First-principles data

Formula, Case, Method, Remark, N(E) within ~0.2 eV of EF [states/eV per atom]
L12 Ag3Mg, "(111) surface, 9.6 Å thick", GGA-PBE, "doubtful: the k-mesh, or the interpolation on it, may be too coarse", 0.351